Simulation summary

r²SCAN gives the V-Ni-Pd compound VNi$_{2}$Pd [I4/mmm, tetragonal] a largest sphere-integrated spin magnetisation of 0.80 μ_B.